{"compound": "LaZn2PN4", "space_group": "I-42m", "method": "DFT-HSE06", "calculated Eg [eV]": 3.27}